compound; system; functional; remark; thermodynamic charge transition level ε(+4/+2) above the valence-band maximum of bixbyite In2O3 [eV]
an O vacancy with added N near the interface of amorphous Al2O3 on bixbyite In2O3(001); 4.7 Å into the bixbyite In2O3 from interface 1; TASK; "one site in one model; the defect moves or rebonds away from this site; includes a wider rearrangement of the stack; the same calculation in HSE06 missed its lab check"; 0.47